Computed values

* LaAg (Pm-3m), cell parameters taken from LaIn: r2SCAN meta-GGA electronic DOS in a window of about ±0.2 eV centered on the Fermi energy 0.858 states/eV per atom, average Fermi velocity 5.101 10⁵ m/s, polarization-averaged intraband plasma energy 4.590 eV, orientationally averaged ρλ figure of merit 13.74 10⁻¹⁶ Ω m²
* V4SnN2O (P-6m2): r2SCAN meta-GGA electronic DOS in a window of about ±0.2 eV centered on the Fermi energy 0.796 states/eV per atom
* Y2Co2Te (P-6m2): r²SCAN+SOC electronic DOS in a window of about ±0.2 eV centered on the Fermi energy 0.514 states/eV per atom, maximum atom-resolved spin moment 1.518 μ_B, maximum magnitude of the site-projected orbital moment 0.055 μ_B
* TiIrHgAl (F-43m): DFT (PBEsol) electronic DOS in a window of about ±0.2 eV centered on the Fermi energy 0.536 states/eV per atom, average Fermi velocity 2.575 10⁵ m/s, C11 162.8 GPa, C12 179.4 GPa, C44 46.11 GPa
* HfNiBi (F-43m), (110) plane strained biaxially by -1.5%: SCAN electronic DOS in a window of about ±0.2 eV centered on the Fermi energy 0.556 states/eV per atom, average Fermi velocity 5.031 10⁵ m/s
* Mg3PtGa3Ge2 (P-62m): HSE06 hybrid DFT electronic DOS in a window of about ±0.2 eV centered on the Fermi energy 0.143 states/eV per atom
* Y4AgAl3 (Pmmm), cell parameters taken from Sc4AgAl3: SOGGA electronic DOS in a window of about ±0.2 eV centered on the Fermi energy 0.607 states/eV per atom
* Cu3AsTe4 (I-42m), -2% uniaxial deformation along [100]: DFT-LDA electronic DOS in a window of about ±0.2 eV centered on the Fermi energy 0.443 states/eV per atom